{"compound": "the first transition state in the aqueous cleavage of the Ga-N bond of [Ga(OH)3-NH2]⁻ (a cluster model of GaN in an alkali) by F⁻", "system": "3 further explicit waters, etchant at 1 mol/L, a path on which the metal first binds the new group; at this point: Ga-F forms", "method": "ωB97M-V/SMD//B3LYP-D4", "remark": "continuum solvation is poor at so high a charge", "WBI of the Ga–N bond to the leaving group": 0.36, "Wiberg bond index (WBI) for the incipient Ga–F bond": 0.22}
{"compound": "first transition state for Ga-N bond cleavage by F⁻ in the GaN cluster model GaCl2(H2O)-NHGa(OH)2(H2O) in water", "system": "3 further explicit waters, etchant at 1 mol/L, a path on which the metal first binds the new group; at this point: Ga-F forms and 2 H transfers", "method": "ωB97M-V/SMD//B3LYP-D4", "WBI of the Ga–N bond to the leaving group": 0.54, "charge of the central Ga in Knizia's intrinsic atomic orbital scheme [e]": 1.03, "IAO charge on the leaving N [e]": -0.95, "Wiberg bond index (WBI) for the incipient Ga–F bond": 0.15}